Calculated properties

Ti2CSb (space group P63/mmc), (0001) surface | the study of adsorption in BEEF-vdW (on RPBE's structures) | BEEF-vdW error estimate for E_ads(H): 0.13 eV | σ(E_ads) of OH from the BEEF-vdW ensemble: 0.35 eV | Bayesian error estimate (BEEF-vdW) for the difference in hydrogen and OH adsorption energies: 0.25 eV
sodium manganese gallium oxide (Na32Mn7GaO32) (space group P1) | r2SCAN+U | bulk elastic modulus: 57 GPa
K3O7Si2Y (space group P6_3/mmc) | DFT (r2SCAN) | magnetic moment per atom: 0.00 Bohr magnetons per atom
GeSi7 (space group I-43m) | hybrid DFT (HSE06) | computed energy band gap: 1.10 eV
Fe8O32P7Ta (space group P1) | r2SCAN+U | volume per atom: 17.0 Å3/atom
Ti2AlN (space group P63/mmc) | r2SCAN+rVV10 | bulk elastic modulus: 171 GPa; vs experimental value: bulk modulus = 169 GPa (MAX phase)
Cu16Fe8Se32Si7Sn (space group C2) | DFT (r2SCAN) | volume per atom: 21.3 Å3/atom
AlNOZn (space group Pmc2_1) | r2SCAN+rVV10 | density: 4.64 g/cm^3 | energy above the lowest-energy combination of other phases: -3 meV/atom | cohesive energy per atom: 5.00 eV/atom
ottemannite (S3Sn2) | DFT (r2SCAN) | G-modulus: 15 GPa | Young modulus: 36 GPa
Hg2InSb5 (space group Cm) | r2SCAN+rVV10 | formation energy per atom: 0.14 eV/atom
triclinic NbS3 | r2SCAN+D4 | energy per unit area required to peel a layer from the bulk: 16.9 meV/Å^2 | exfoliation energy without dispersion correction: 4.2 meV/Å^2
zirconium aluminum nitride (Zr3Al2N) (space group P4_132), (111) surface plane | DFT (r2SCAN) | surface energy per unit area: 1.87 J/m2
HfO5Te (space group P2_1/c) | DFT (r2SCAN) | volume per atom: 12.1 Å3/atom
HfMoC2 (space group R3m) | DFT (r2SCAN) | formation energy per atom: -0.53 eV/atom
Ni3Cu2Al intermetallic (space group P-3m1) | DFT (r2SCAN) (remark: the magnetic order is undecided) | largest atomic magnetic moment: 0.22 μ_B | saturation magnetisation μ_0M_s: 0.10 T | absolute spin polarisation at the Fermi level: 52 % | min(E_non-FM) − E_FM: 2 meV per magnetic atom
copper molybdenum bromide (Cu2MoBr6) (space group R-3) | r2SCAN+D4 | interlayer slip barrier per unit area: 1.83 meV/Å^2 | energy barrier for interlayer sliding at the more resistant gap if two exist: 1.83 meV/Å^2
yttrium aluminum oxide (Y3AlO6) (space group Cmc2_1) | r2SCAN+rVV10, averaged at 300 K | direction-averaged hole mass: 1.98 m₀
zinc selenide (ZnSe) | r2SCAN+rVV10 | density: 5.34 g/cm^3 | cohesive energy per atom: 3.02 eV/atom; vs experimental value: density = 5.27 g/cm³ (zincblende), cohesive energy = 125 kcal/mol, or 2.71 eV per atom
Cu2HgSnTeS3 (space group Cm) | DFT (r2SCAN) | G-modulus: 23 GPa | Young modulus: 61 GPa
TlTaSe3 (space group Pnma) | hybrid DFT (HSE06) | computed energy band gap: 0.63 eV
GeTe2 (space group P-3m1), elements: metals | r2SCAN+rVV10 | lowest formation energy of an A_B + B_A antisite defect pair: 0.31 eV
tantalum gallium boride (Ta4GaB) (space group Cmcm) | DFT (r2SCAN) | G-modulus: 104 GPa | Young modulus: 269 GPa
calcium tin oxide (Ca3Sn2O7) (space group Cmc2_1) | r2SCAN+rVV10 | computed energy band gap: 3.54 eV
Zn3V2O8 (space group Cmce) | DFT (r2SCAN) | clamped-ion dielectric permittivity ε(∞): 4.59 | lowest zone-center optical phonon frequency: 100 1/cm | highest Γ-point phonon frequency including LO–TO splitting: 929 1/cm
O13Te5Yb2 (space group P-1) | r2SCAN+D4 (remark: the magnetic order is undecided) | magnetic moment per atom: 0.10 Bohr magnetons per atom
magnesium lead silicide (Mg6Pb2Si) (space group Immm) | DFT (r2SCAN) | bulk elastic modulus: 47 GPa
BiN9 (space group R-3) | r2SCAN+rVV10 | density: 4.09 g/cm^3 | energy above the lowest-energy combination of other phases: 577 meV/atom | cohesive energy per atom: 4.04 eV/atom
CrN32Si15 (space group R-3), (0001) surface plane | DFT (r2SCAN) | workfunction: 7.03 eV
dysprosium indium selenide (Dy3InSe2) (space group P-3m1) | r2SCAN+rVV10 | volume per atom: 25.0 Å3/atom
Pr2Zn intermetallic (space group I4/mmm) | DFT (r2SCAN) | volume per atom: 29.2 Å3/atom
I2La2P (space group P-3m1) | r2SCAN+rVV10 | volume per atom: 35.3 Å3/atom
Ga4HgSb4Te (space group Imm2) | hybrid DFT (HSE06) | computed energy band gap: 0.61 eV